Task: estimate the r2SCAN on r2SCAN+rVV10 geometries result for a Si atom (bonded to 4 O, and to O of the surface) of intact adsorbed Si(OEt)4 on a-InGaZnO$_{4}$ (6.9 OH/nm²) (coverage 0.86 per nm²) (remark: one small patch, and a learned potential made the glass; the surface is metastable, as it has a lower form; partly dissociated, with a bond stretched by over 18%; a bond of the surface opens).
Answer: ground-state Bader charge of Si 3.21 e, q$_{Bader}$(Si) with the core hole (hole charge included) 3.35 e and ΔN$_{Bader}$ of the adsorbate (core-hole state minus ground state, overestimates charge transfer) 0.26